{"compound": "F diffusion along the Σ3 (110) twist grain boundary in bcc Mo", "method": "DFT (PBEsol)", "remark": "the same calculation in r2SCAN missed its lab check", "segregation energy from the Mo lattice interior, most stable bulk site as reference (negative = stable segregation) [eV]": -0.69}
{"compound": "Si diffusion along the coincidence interface of Mo(001) with TiN(001)", "system": "surface cell ratio 8:9, misorientation 45°, ε1 = -0.7% and ε2 = -0.7% in TiN", "method": "DFT (PBEsol)", "remark": "the same calculation in r2SCAN missed its lab check; an idealized interface", "segregation energy from the Mo lattice interior, most stable bulk site as reference (negative = stable segregation) [eV]": -1.76}